{"compound": "CoRu3Sc4", "space_group": "I4/mmm", "method": "r2SCAN", "energy of formation [eV/atom]": -0.5}
{"compound": "SrCa2ZnO4", "space_group": "Cmcm", "system": "Al substituting for Zn, 1 in 4", "method": "r2SCAN", "lattice constant a [Å]": 3.426, "lattice constant b [Å]": 11.44, "lattice constant c [Å]": 11.68, "mean distance from the doped site to its 4 nearest neighbours [Å]": 1.766, "change in volume per atom [%]": 1.628}
{"compound": "Pd2Ni2Zn3", "space_group": "R-3m", "system": "(10-11) surface, 7.0 Å film", "method": "MACE-MPA-0 (machine-learned potential)", "surface energy [J/m2]": 1.5}
{"compound": "GeSiCSn", "space_group": "Pmm2", "method": "HSE06", "density of states within about 0.4 eV of the Fermi level [states/eV per atom]": 0.079}
{"compound": "FeCaO2Cl", "space_group": "C2/m", "system": "(100) surface plane, thickness t = 18.7 Å", "method": "HSE06", "remark": "not the ground state", "largest spin moment on one atom [μB]": 4.053}
{"compound": "Pd5ZrCa4", "space_group": "P4/mmm", "method": "r²SCAN+D3(BJ)-ATM", "volume [Å³/atom]": 21}
{"compound": "Pd2TeSe2S", "space_group": "P21", "system": "(100) surface, 6.1 Å film", "method": "r2SCAN", "remark": "doubtful: it includes the strain energy of another functional's geometry", "surface energy [J/m2]": 0.3}
{"compound": "Ti4SiC2S", "space_group": "P-6m2", "system": "neutral V_Si center, 32-atom cell, chemical potentials of the pure elements", "method": "r²SCAN-L", "remark": "doubtful: it includes the strain energy of another functional's geometry", "defect formation energy [eV]": 1.8}
{"compound": "silica", "space_group": "P21/c", "system": "(001) surface plane, thickness t = 4.1 Å", "method": "r2SCAN", "ionization energy [eV]": 8.7, "observed": "SiO2 (amorphous): ionisation energy = 9.4 eV"}
{"compound": "Sc2PAs", "space_group": "P63/mmc", "system": "(11-20) surface, 9.4 Å film", "method": "TASK", "density of states within about 0.2 eV of the Fermi level [states/eV per atom]": 0.105}
{"compound": "SnCuBa", "space_group": "C2/m", "method": "LDA", "energy of formation [eV/atom]": -0.4}
{"compound": "KSnH", "space_group": "Ama2", "method": "TASK", "hole mass (harmonic mean over directions) [m_e]": 0.866}
{"compound": "Ni2PdCo2", "space_group": "R-3m", "system": "(10-11) surface plane, thickness t = 8.8 Å", "method": "EAM (force field)", "surface energy [J/m2]": 1.9}
{"compound": "Al3Nb2", "space_group": "Fdd2", "system": "Zn_Al center (10-fold site), 1 in every 18 substituted", "method": "r2SCAN", "lattice constant a [Å]": 9.185, "lattice constant b [Å]": 13.22, "lattice constant c [Å]": 5.325, "mean distance from the doped site to its 10 nearest neighbours [Å]": 2.737, "change in volume per atom [%]": -0.259}
{"compound": "Ni6RhFe", "space_group": "P4/mmm", "system": "Mn_Fe center, 1 in every 4 substituted", "method": "r2SCAN", "density of states within about 0.4 eV of the Fermi level [states/eV per atom]": 0.963, "spin polarisation near the Fermi level [%]": -66.79, "net spin moment of the cell [μB]": 35.1, "largest spin moment on one atom [μB]": 3.676}
{"compound": "Al2Ag2Co", "space_group": "I4mm", "system": "Cd_Al center (12-fold site), 1 in every 10 substituted", "method": "TM", "remark": "doubtful", "net spin moment of the cell [μB]": 3.548}